Calculated properties

compound & system & method & remark & log10(reaction probability per collision from the gas) at 300 °C, site blocking by the layer ignored \\
\hline
HCHO* → CH2* + O* on Ru(0001) with 0.6 p-cymene molecules per nm² preadsorbed & 1.59 nm² cell, cymene: p-cymene & harmonic transition-state theory on r2SCAN+rVV10//rev-vdW-DF2 & the same calculation in rev-vdW-DF2 missed its lab check on clean surfaces' barriers; any barrier to entering the layer is left out & 0.0 \\
surface reaction MoOCl3_ads → MoOCl2_ads + Cl_ads on Mo(110) with 10.7 × 10¹⁴ cm⁻² of preadsorbed H & lateral cell area: 1.12 nm² & harmonic transition-state theory on RPBE//rev-vdW-DF2 & the barrier may be too low, as DFT didn't follow the whole path; may be too fast, as any rise to the separated fragments isn't counted & 0.0 \\
reaction Ir(C2H4)2(Cp)* → Ir(cyclo[CCHCHCHCH])(C2H4)2* + H* on Ir(211) precovered with 7.7 CO per nm² & lateral cell area: 1.82 nm² & harmonic transition-state theory on RPBE//rev-vdW-DF2 & the barrier may be far too high, as the top wasn't joined to the reactant; any barrier to entering the layer is left out; no saddle, as the path falls straight to the products; may be too fast, as any rise to the separated fragments isn't counted & -39.0 \\
bond cleavage in CH3OH* to yield CH2OH* and H* on Rh(111) with an acetylacetonate adlayer of 1.3 ligands nm⁻² & 1.57 nm² cell, acac: acetylacetonate & harmonic transition-state theory on rev-vdW-DF2 & this method missed its lab check on clean surfaces' barriers; any barrier to entering the layer is left out & -2.1 \\
SiH2I2* dissociation to SiHI2* + H* over Cl-precovered (10.3 nm⁻²), Si-terminated C54-TiSi2(111) & lateral cell area: 1.36 nm² & harmonic transition-state theory on rev-vdW-DF2 & this method missed its lab check on clean surfaces' barriers; the layer has a lower arrangement that the search missed; the surface itself rearranges; counts from the reactant's rearranged layer; may include a further rebuilding of the surface; the barrier may be too low, as DFT didn't follow the whole path & -12.9 \\